Computed values

Crystal, Space group, Case, Functional, Volume [Å³ per atom]
AuAg3In3Ga, Amm2, -3% biaxial strain in the (010) plane, PET-OMat-S (machine-learned potential), 20.1